Task: estimate the DFT (PBEsol) result for Ba2IrPt2 intermetallic [Cmce].
Answer: net moment 0.00 μB/atom

Task: estimate the DFT (r2SCAN) result for SrPuN2 [R-3m].
Answer: net moment 1.00 μB/atom

Task: estimate the DFT (r2SCAN) result for Na2SnF6 (sodium tin fluoride) [P-31m].
Answer: net moment 0.00 μB/atom

Task: estimate the DFT (r2SCAN) result for TlGaSiTe4 [I-4].
Answer: net moment 0.00 μB/atom

Task: estimate the DFT (r2SCAN) result for cubic Laves phase ZrCo2.
Answer: net moment 0.68 μB/atom

Q: What does r2SCAN+rVV10 give for Cs2Pd7Sb2 (cesium palladium antimonide) [P321]?
A: The net moment is 0.00 μB/atom.

Task: estimate the DFT (PBE) result for AlB2-type BaGa2 [P6/mmm].
Answer: net moment 0.00 μB/atom

Task: estimate the DFT (r2SCAN) result for CsCl-type LaIn [Pm-3m].
Answer: net moment 0.00 μB/atom

Task: estimate the r2SCAN+rVV10 result for MgSb2F12 [R-3].
Answer: net moment 0.00 μB/atom

Q: What does DFT (r2SCAN) give for Rh3Zn2Ge [P4/nmm]?
A: The net moment is 0.00 μB/atom.

Task: estimate the DFT (r2SCAN) result for KAu(IO3)4 [C2].
Answer: net moment 0.00 μB/atom

Task: estimate the r2SCAN+rVV10 result for Sb2Se3 [P2_1/c].
Answer: net moment 0.00 μB/atom

Task: estimate the DFT (r2SCAN) result for V3Zn2Ga2Al5 intermetallic [P4mm].
Answer: net moment 0.00 μB/atom

Task: estimate the DFT (PBE) result for BaSn3 intermetallic [Pm-3m].
Answer: net moment 0.00 μB/atom

Task: estimate the DFT (r2SCAN) result for LaAlSi3O9 [P-6c2].
Answer: net moment 0.00 μB/atom

Task: estimate the hybrid DFT (HSE06) result for Rb2SbCl6 [P4/mmm].
Answer: net moment 0.00 μB/atom

Task: estimate the DFT-LDA result for Sm2Bi4O9 (samarium bismuth oxide) [Ibam] (remark: 4f moments left out).
Answer: net moment 0.00 μB/atom

Q: What does DFT (r2SCAN) give for TaAlB4 (tantalum aluminum boride) [P6/mmm]?
A: The net moment is 0.00 μB/atom.

Q: What does DFT (r2SCAN) give for CaBeSi (calcium beryllium silicide) [P6_3/mmc]?
A: The net moment is 0.00 μB/atom.

Q: What does DFT (r2SCAN) give for Rb2BaW2O8 (rubidium barium tungsten oxide) [C2/c]?
A: The net moment is 0.00 μB/atom.

Q: What does r2SCAN+rVV10 give for CuScTe2 [I-42d]?
A: The net moment is 0.00 μB/atom.

Q: What does DFT (PBE) give for LaRh intermetallic [Fm-3m]?
A: The net moment is 0.00 μB/atom.

Task: estimate the DFT (r2SCAN) result for ReMn2Os5 intermetallic [Amm2].
Answer: net moment 0.36 μB/atom

Q: What does DFT (r2SCAN) give for RbGaF4 (rubidium gallium fluoride) [Pmmn]?
A: The net moment is 0.00 μB/atom.